{"compound": "CrNi5", "space_group": "P4/mmm", "method": "MACE-MPA-0 (machine-learned potential)", "lowest zone-center optical phonon frequency (negative if imaginary) [cm^-1]": 106.4}
{"compound": "MnCo2Ga3", "space_group": "P4/mmm", "method": "PET-OMat-S (machine-learned potential)", "lowest zone-center optical phonon frequency (negative if imaginary) [cm^-1]": 101.7}
{"compound": "Mn4Al", "space_group": "I4/m", "method": "PET-OMat-S (machine-learned potential)", "lowest zone-center optical phonon frequency (negative if imaginary) [cm^-1]": 175.1}
{"compound": "MgPd5Hg2", "space_group": "I4/mmm", "method": "PBEsol", "lowest zone-center optical phonon frequency (negative if imaginary) [cm^-1]": 96.25}
{"compound": "SnGe5SeTe5", "space_group": "Pm", "method": "PET-OMat-S (machine-learned potential)", "lowest zone-center optical phonon frequency (negative if imaginary) [cm^-1]": 45.92}
{"compound": "orthopyroxene MgGeO3", "system": "biaxial ε∥ = -1.5%, (001) plane", "method": "HSE06", "lowest zone-center optical phonon frequency (negative if imaginary) [cm^-1]": 59.92}
{"compound": "PrMgPO", "space_group": "R-3m", "method": "MACE-MPA-0 (machine-learned potential)", "lowest zone-center optical phonon frequency (negative if imaginary) [cm^-1]": 83.40}
{"compound": "Sc3VN4", "space_group": "P2/c", "method": "MACE-MPA-0 (machine-learned potential)", "lowest zone-center optical phonon frequency (negative if imaginary) [cm^-1]": 101.1}
{"compound": "thiourea (CH4N2S)", "space_group": "Pnma", "system": "at 4.5 GPa", "method": "r²SCAN+D3(BJ)", "remark": "doubtful", "lowest zone-center optical phonon frequency (negative if imaginary) [cm^-1]": 30.43}
{"compound": "Cd7STe6", "space_group": "R3m", "method": "PET-OMAD-S (machine-learned potential)", "lowest zone-center optical phonon frequency (negative if imaginary) [cm^-1]": 16.51}
{"compound": "RuCo3Ag", "space_group": "R3m", "method": "PET-OMat-S (machine-learned potential)", "lowest zone-center optical phonon frequency (negative if imaginary) [cm^-1]": 60.41}
{"compound": "USn", "space_group": "R-3m", "method": "r2SCAN", "remark": "doubtful", "lowest zone-center optical phonon frequency (negative if imaginary) [cm^-1]": 53.89}